Calculated properties

With DFT (PBEsol), we obtain for Sr₆Ga₅N in R-3c a heat of formation of -0.53 eV atom⁻¹.
Calculations on a two-dimensional (2D) nanosheet of AgSbGa₂S₅ in P3m1 (1 layer thick) with rev-vdW-DF2 yield a heat of formation of -0.44 eV atom⁻¹.
Calculations on CsPO2H2 in Pnma with hybrid DFT (HSE06) yield a heat of formation of -1.38 eV atom⁻¹.
Calculations on Hf₃Sc₃Au₈ in Amm2 with r²SCAN+SOC (remark: doubtful: it includes the strain energy of another functional's geometry) yield a heat of formation of -0.69 eV atom⁻¹.